Simulation summary

rhombohedral In4AlN2Sb3 [R3m, No. 160] (fixed In4AlN2As3 cell) was studied in GGA-PBEsol (remark: without LO-TO splitting), where its top zone-centre optical mode equals 743 1/cm.
Within r²SCAN, rhombohedral CsNa2LaBr6 [R3, No. 146] (remark: without LO-TO splitting) is found to have a top zone-centre optical mode of 175 1/cm.
Within GGA-PBEsol, monoclinic Y4PAsBi2 [P2/m, No. 10] (remark: without LO-TO splitting) is found to have a top zone-centre optical mode of 255 1/cm.
tetragonal KSe8 [I-4m2, No. 119] was studied in HSE (remark: without LO-TO splitting), where its top zone-centre optical mode equals 276 1/cm.
TiSnTe4 [P3m1] (-0.75% biaxial strain in the (0001) plane) was studied in r2SCAN+rVV10 (remark: without LO-TO splitting), where its top zone-centre optical mode equals 239 1/cm.
tetragonal BaCd2PtSi [I4mm, No. 107] was studied in GGA-PBEsol (remark: without LO-TO splitting), where its top zone-centre optical mode equals 330 1/cm.
tetragonal LaScOs [P4/nmm, No. 129] was studied in PET-MAD-S 1.6 (machine-learned potential) (remark: doubtful: it relaxed to a cell whose proportions differ from the given one's by over 8%; without LO-TO splitting), where its top zone-centre optical mode equals 267 1/cm.
orthorhombic ordered Sn0.6Si0.4 [Imm2, No. 44] ([010] axis strained uniaxially by +1%) was studied in GFN1-xTB (tight binding) (remark: without LO-TO splitting), where its top zone-centre optical mode equals 427 1/cm.
GaAl2P3 [Imm2] (+1% uniaxial strain along [100]) was studied in r²SCAN (remark: without LO-TO splitting), where its top zone-centre optical mode equals 446 1/cm.
Within PET-OMat-S (machine-learned potential), tetragonal Nb4Co [I4/m, No. 87] (fixed Nb4Rh cell) (remark: without LO-TO splitting) is found to have a top zone-centre optical mode of 230 1/cm.
LuOF [Pnma] was studied in PET-OMAD-S (machine-learned potential) (remark: doubtful: it relaxed to a cell whose proportions differ from the given one's by over 8%; without LO-TO splitting), where its top zone-centre optical mode equals 477 1/cm.
Within PET-OMAD-S (machine-learned potential), tetragonal MgAg2Cu [I4/mmm, No. 139] (+1.2% equibiaxial strain in (110)) (remark: without LO-TO splitting) is found to have a top zone-centre optical mode of 264 1/cm.